Computed values

Formula & Space group & Case & Theory & Remark & Si 2p EB(defective) − EB(pristine) in the initial-state picture for an atom 1.3 Å from the defect centre [eV] & Average change in silicon 2p binding energy from its perfect-crystal value for 2 atoms 2.5 Å from the defect center (initial-state approximation) [eV] & Average change in silicon 2p binding energy from its perfect-crystal value for 2 atoms 2.7 Å from the defect center (initial-state approximation) [eV] & Si 2p EB(defective) − EB(pristine) in the initial-state picture for an atom 3.3 Å from the defect centre [eV] & Si 2p EB(defective) − EB(pristine) in the initial-state picture for an atom 3.6 Å from the defect centre [eV] & Si 2p EB(defective) − EB(pristine) in the initial-state picture for an atom 4.5 Å from the defect centre [eV] \\
\hline
4H-SiC & No. 186 & carbon-site boron next to carbon-site sulfur, 4H polytype, charge state +1, at the C site with 4 Si neighbors at 1.89 Å and the C site with 4 Si neighbors at 1.88–1.90 Å & r2SCAN meta-GGA & such values missed their lab check; the frozen core may make Si's shifts 10 to 20% too large & 0.25 & -0.31 & 1.00 & -0.34 & 0.98 & 0.18 \\